First-principles data

HSE06-D3//r2SCAN+rVV10 run on acetic acid adsorbed on hydroxylated monoclinic ZrO2(001), with 7.5 bridging OH per nm², coverage 0.93 per nm², reacted: split into C2H3O2 (on Zr) and H (on O), 1 O-H bond opened (remark: not checked against measurements; other products may be lower) finished: energy of reactive adsorption from the gas phase, negative for exothermic adsorption = -1.61 eV
HSE06 on r2SCAN+rVV10 geometries run on 2H-MoTe₂:Se (P63/mmc, [Se] = 5.4×10²⁰ cm⁻³, 2.08% of Te sites), bulk layered crystal, periodic array of neutral dopants, at the undoped r2SCAN+rVV10 lattice, no spin-orbit coupling (remark: not checked against measurements) finished: Ω_cell × rms electron–dopant matrix element M_kk′ for k and k′ 0.59 Å⁻¹ apart at 0.02 eV from the band edge = 3 eV Å³